DFT results

Calculations on HgGeSe (space group No. 11) with r2SCAN+rVV10 yield a second-highest principal plasma energy divided by the highest of 0.99, a solar absorptance of a flat surface of 48 %, a visible light transmission (VLT) at 200 nm film thickness of 0.00 %, a plasmonic quality factor −ε1/ε2 at 555 nm of 0.00, a R at 555 nm of 52 % and a polarization contrast in reflectance at 555 nm of 3 points.

With r2SCAN, we obtain for LaY3NiTe4 (space group R3m) a second-highest principal plasma energy divided by the highest of 1, a solar absorptance of a flat surface of 51 %, a visible light transmission (VLT) at 10 nm film thickness of 52 %, a plasmonic quality factor −ε1/ε2 at 633 nm of 0.00, a R at 633 nm of 25 % and a polarization contrast in reflectance at 633 nm of 1 points.

With r2SCAN, we obtain for TiTa3S8 (space group No. 164) a second-highest principal plasma energy divided by the highest of 1, a solar absorptance of a flat surface of 58 %, a plasmonic quality factor −ε1/ε2 at 1064 nm of 0.00, a R at 1064 nm of 45 % and a polarization contrast in reflectance at 1064 nm of 23 points.

With r2SCAN, we obtain for Ni2RhIr2 (space group Immm) a second-highest principal plasma energy divided by the highest of 0.84, a solar absorptance of a flat surface of 23 %, a visible light transmission (VLT) at 10 nm film thickness of 11 %, a plasmonic quality factor −ε1/ε2 at 633 nm of 0.67, a R at 633 nm of 76 % and a polarization contrast in reflectance at 633 nm of 2 points.